DFT (PBE) predicts that thortveitite (Sc2Si2O7) (space group C2/m) (+1% biaxial strain in the (001) plane) (remark: doubtful) has a m_h* (harmonic average over directions) of 3.106 m₀.

DFT (PBEsol) predicts that a freestanding sheet of WMoO₆ has a m_h* (harmonic average over directions) of 1.189 m₀.

PBEsol+U gives Sn₃GeO₈ (space group P2) (remark: doubtful) a m_h* (harmonic average over directions) of 2.393 m₀.

PBEsol+D3 gives Suzuki phase Li₆MgF₈ ((110) in-plane biaxial strain of -2%) (remark: doubtful) a m_h* (harmonic average over directions) of 2.507 m₀.

DFT (PBEsol) gives Ga₈SnGeO₁₆ (space group P1̄) (under biaxial strain of -3% in the (010) plane, other dimensions fixed) (remark: doubtful) a m_h* (harmonic average over directions) of 2.905 m₀.

rSCAN gives lanthanum lutetium oxide (LaLuO₃) (space group P3m1) (with the lattice vectors of LaScO₃) (remark: doubtful) a m_h* (harmonic average over directions) of 1.143 m₀.

AM05 gives YLuAl₂O₆ (space group P3̄m1) a m_h* (harmonic average over directions) of 1.229 m₀.

DFT (r2SCAN) predicts that In4Te2SeS (space group P3m1) (-0.75% biaxial strain in the (0001) plane) has a m_h* (harmonic average over directions) of 0.195 m₀.

DFT (PBEsol) predicts that 33R-SiC (space group R3m) (+1.6% uniaxial strain along [0001], other dimensions held) has a m_h* (harmonic average over directions) of 0.700 m₀, a strain-induced change in total energy of 4.392 meV per atom and a uniaxial normal stress (compression negative) of 8.415 GPa. Experimentally, unstrained SiC (α, hexagonal, P63mc) has a hole mass of 1 m_e.

DFT (PBE) predicts that SnGeSi₂O₈ (space group P1) (uniaxial strain ∥ [001]: -0.75%) (remark: doubtful) has a m_h* (harmonic average over directions) of 5.760 m₀.

DFT (PBE) predicts that TaSbO₅ (space group P2/m) has a m_h* (harmonic average over directions) of 1.620 m₀.

optB88-vdW gives Cd4S3Se (space group P3m1) (-1% biaxial strain in the (0001) plane) a m_h* (harmonic average over directions) of 0.286 m₀.

DFT (PBEsol) predicts that ScInO₃ (space group R3̄c) has a m_h* (harmonic average over directions) of 0.747 m₀.

DFT (PBEsol) gives GaAlPAs (space group P3m1) (+1% biaxial strain in the (0001) plane) a m_h* (harmonic average over directions) of 0.201 m₀, a strain-induced change in total energy of 2.260 meV per atom and a mean in-plane stress (negative in compression) of 1.738 GPa.

DFT (PBEsol) predicts that Zr₃HfO₈ (space group Pmm2) (remark: doubtful) has a m_h* (harmonic average over directions) of 1.721 m₀.

DFT (PBE) predicts that SnZn4S5 (space group I-4m2) (remark: doubtful) has a m_h* (harmonic average over directions) of 1.625 m₀.

LAK gives HfZrSn₂O₈ (space group P4̄m2) (remark: doubtful) a m_h* (harmonic average over directions) of 2.126 m₀.

DFT (PBE) gives In₂Hf₂O₇ (space group C2/m) (with the lattice vectors of In₂Ge₂O₇) (remark: doubtful) a m_h* (harmonic average over directions) of 1.533 m₀.

DFT (PBEsol) gives InGaO3 (space group R3c) (-1.5% biaxial strain in the (0001) plane) (remark: doubtful) a m_h* (harmonic average over directions) of 1.429 m₀.

DFT (PBE) gives PbSn2C3 (space group P3m1) a m_h* (harmonic average over directions) of 0.094 m₀, a Voigt–Reuss–Hill shear modulus of 76.95 GPa, a Hill Young's modulus E_H of 184.8 GPa, a stiffness matrix element C11 of 221.5 GPa, a stiffness matrix element C12 of 52.19 GPa and a stiffness matrix element C13 of 35.26 GPa.

rSCAN predicts that a freestanding sheet of copper monobromide (CuBr) (with the lattice vectors of CuI) has a m_h* (harmonic average over directions) of 2.003 m₀.

DFT (PBEsol) predicts that GeSiO₄ (space group C2) ((001) in-plane biaxial strain of +0.8%) (remark: doubtful) has a m_h* (harmonic average over directions) of 3.485 m₀.

GLLB-SC gives willemite-II trisilicon tetranitride (space group I4̄3d) ((110) in-plane biaxial strain of -1.5%) (remark: doubtful) a m_h* (harmonic average over directions) of 1.427 m₀.

DFT (PBE) predicts that PbCd₃Se₄ (space group R3m) (remark: doubtful) has a m_h* (harmonic average over directions) of 0.960 m₀.